Simulation summary

Within vdW-DF2, C₂H₄ on unpassivated, bare Al(111) (molecular adsorption, coverage 0.91 nm⁻²) (remark: the slab relaxes otherwise than in r2SCAN+rVV10) is found to have a shortest bond from adsorbate C to surface Al of 2.03 Å.
GaMe3 adsorbed on bare amorphous Al2O3 (molecular adsorption, coverage 0.90 nm⁻²) was studied in r²SCAN+rVV10 (remark: partly dissociated, with a bond stretched by over 18%; one small patch, and a learned potential made the glass; at best metastable, as a reacted form is lower in r2SCAN+rVV10), where its shortest bond from adsorbate C to surface Al equals 2.03 Å, its shortest bond from adsorbate Ga to surface O equals 1.91 Å and its largest change in Ga-C bond length on adsorption equals 0.476 Å.
Within rev-vdW-DF2, CH₃C(CH₂)CH₂ adsorbed on Al/Cu-terminated θ-CuAl₂(101) (remark: the surface itself rearranges) is found to have a shortest bond from adsorbate C to surface Al of 2.02 Å, a shortest bond from adsorbate C to surface Cu of 2.23 Å and a longest C-C bond length within the adsorbate of 1.50 Å.
ring fragment cyclo[C(CH₂CH₃)CH₂CH₂CH₂CH] adsorbed on the Al-terminated Ni₂Al₃(101̄1) facet was studied in rev-vdW-DF2, where its shortest bond from adsorbate C to surface Al equals 2.03 Å and its longest C-C bond length within the adsorbate equals 1.58 Å.